DFT results

When Hf2TaVS4Se4 [C2/m] is calculated with HSE06+D3(BJ), the maximum site-projected spin moment is 1.836 μB. We ran TPSSh on VTlF3 [Pm-3m] and found that its maximum site-projected spin moment is 2.669 μB. We ran rVV10 on orthorhombic Sc$_3$VO$_4$Br$_4$ [Fmm2, No. 42] (P = 1.5 GPa) and found that its maximum site-projected spin moment is 1.583 μB. When PbFe2S4 [I4/m] is calculated with LDA+U, the maximum site-projected spin moment is 3.736 μB. We ran HSE06 on NaIrF6 [R-3] (+3% uniaxial strain along [1-100]) and found that its maximum site-projected spin moment is 1.400 μB. We ran optB86b-vdW+U on orthorhombic copper germanate ((001) in-plane biaxial strain of -1%) (remark: not the ground state) and found that its maximum site-projected spin moment is 0.758 μB. We ran PBEsol on cubic Ni$_2$SnO$_4$ [Fd$\bar{3}$m, No. 227] (in the unit cell of Ni$_2$GeO$_4$) and found that its maximum site-projected spin moment is 1.509 μB. When tetragonal Cs$_2$MoOI$_5$ [I4mm, No. 107] is calculated with PBEsol+U (remark: not the ground state), the maximum site-projected spin moment is 1.003 μB. We ran WC on cubic Fr$_2$MoCuI$_6$ [Fm$\bar{3}$m, No. 225] (P = 0.5 GPa) (remark: not the ground state) and found that its maximum site-projected spin moment is 2.305 μB. We ran PBEsol on monoclinic Ca$_5$VO$_6$ [C2/m, No. 12] (uniaxially strained by +2% along [010]) (remark: not the ground state) and found that its maximum site-projected spin moment is 2.246 μB, its energy difference ΔE with respect to the unstrained lattice is 3.012 meV/atom and its longitudinal stress in uniaxial tension (+) or compression (−) is 3.780 GPa. When MnPbO3 [R-3] is calculated with PBEsol+SOC, the maximum site-projected spin moment is 2.602 μB and the max. abs. orbital moment on a single atom is 0.030 μB. We ran HSE03 on monoclinic Mn$_3$HgTe$_4$ [Pm, No. 6] (remark: not the ground state) and found that its maximum site-projected spin moment is 4.541 μB.